Q: What does r2SCAN give for KBa2TaO5 (space group P4/nmm)?
A: The net moment is 0.0 μB per atom.

Q: What does r²SCAN+rVV10 give for Ca2BeP2 (space group No. 57)?
A: The net moment is 0.0 μB per atom.

Q: What does r2SCAN give for CsBa3GeCl3 (space group No. 221)?
A: The net moment is 0.0 μB per atom.

Task: estimate the r²SCAN+rVV10 result for CrAt3 (space group P-31c).
Answer: net moment 0.8 μB per atom

Task: estimate the r²SCAN+rVV10 result for CaLa2Os2Be2 (space group I4/mmm).
Answer: net moment 0.0 μB per atom

Q: What does r2SCAN give for Sr3Co(CN)3 (space group No. 176)?
A: The net moment is 0.0 μB per atom.

Task: estimate the r2SCAN result for TiPdAl (space group No. 189).
Answer: net moment 0.1 μB per atom

Q: What does r²SCANh give for Li2Be2GeO5 (space group Pna21)?
A: The net moment is 0.0 μB per atom.

Q: What does r²SCAN+rVV10 give for HfTiTe (space group No. 12)?
A: The net moment is 0.0 μB per atom.

Task: estimate the r²SCAN+rVV10 result for Cr3TeBr6Cl (space group No. 156) (remark: the magnetic order is undecided).
Answer: net moment 0.8 μB per atom

Q: What does r2SCAN give for LiAlSi2O6 (space group No. 42)?
A: The net moment is 0.0 μB per atom.

Task: estimate the r2SCAN result for PaTc3C (space group Pm-3m).
Answer: net moment 0.0 μB per atom

Q: What does r²SCAN+rVV10 give for TeI6 (space group No. 2)?
A: The net moment is 0.0 μB per atom.

Q: What does r2SCAN give for Ra2AuAs (space group No. 225)?
A: The net moment is 0.0 μB per atom.

Task: estimate the HSE06 result for Li2ThF6 (space group I4/m).
Answer: net moment 0.0 μB per atom

Q: What does r²SCAN+U give for double perovskite Ba2MnWO6 (space group Fm-3m)?
A: The net moment is 0.0 μB per atom.